amorphous InGaZnO4 of low density (4.75 g/cm³), Ga atom (bonded to 4 O at 1.81 to 1.90 Å) (the lower in coupling of 2 such), defect-free, quenched sample 6 by r2SCAN with semicore states (remark: such values missed their lab check; a learned potential made the glass) → C_Q (e²qQ/h) of ⁷¹Ga -13.7 MHz